Task: estimate the HSE06 result for CsSmHgTe3 in Cmcm (remark: 4f levels left out).
Answer: calculated least direct gap 1.71 eV, calculated band gap with spin-orbit coupling 1.48 eV and calculated least direct gap with spin-orbit coupling 1.48 eV

Q: What does HSE06 give for Sr<sub>2</sub>Mn<sub>2</sub>O<sub>5</sub> in Cmmm, orthorhombic?
A: The calculated least direct gap is 2.16 eV.

Task: estimate the HSE06 result for Tl<sub>2</sub>CuAuCl<sub>6</sub> in I4/mmm, tetragonal.
Answer: calculated least direct gap 0.60 eV, calculated band gap with spin-orbit coupling 0.53 eV and calculated least direct gap with spin-orbit coupling 0.65 eV

Task: estimate the r2SCAN+U+rVV10 result for AlVCl<sub>6</sub> in C2/c, monoclinic.
Answer: calculated least direct gap 1.49 eV

Task: estimate the r2SCAN+rVV10 result for Rb<sub>5</sub>HCl<sub>4</sub> in Immm, orthorhombic.
Answer: calculated least direct gap 4.22 eV

Task: estimate the HSE06 result for LiTlNbCl<sub>6</sub> in P-31c, trigonal.
Answer: calculated least direct gap 1.49 eV

Q: What does HSE06 give for CaCuScTe3 in Cmcm?
A: The calculated least direct gap is 1.14 eV, the calculated band gap with spin-orbit coupling is 0.60 eV and the calculated least direct gap with spin-orbit coupling is 0.91 eV.

Q: What does r2SCAN+rVV10 give for C<sub>4</sub>H<sub>7</sub>NO<sub>2</sub>S in P2<sub>1</sub>2<sub>1</sub>2<sub>1</sub>, orthorhombic?
A: The calculated least direct gap is 4.87 eV.

Task: estimate the HSE06 result for MgZrRhIn in F-43m, cubic.
Answer: calculated least direct gap 1.57 eV and calculated band gap with spin-orbit coupling 0.71 eV

Q: What does HSE06 give for Tl<sub>2</sub>PbBr<sub>4</sub> in Pbam, orthorhombic?
A: The calculated least direct gap is 3.45 eV, the calculated band gap with spin-orbit coupling is 2.89 eV and the calculated least direct gap with spin-orbit coupling is 2.95 eV.

Q: What does r2SCAN+U give for CsPb2MoF8 in P-1?
A: The calculated least direct gap is 3.37 eV and the calculated band gap with spin-orbit coupling is 3.05 eV.

Q: What does HSE06 give for Dy(NO<sub>3</sub>)<sub>3</sub> in P2<sub>1</sub>/c, monoclinic (remark: 4f levels left out)?
A: The calculated least direct gap is 5.35 eV.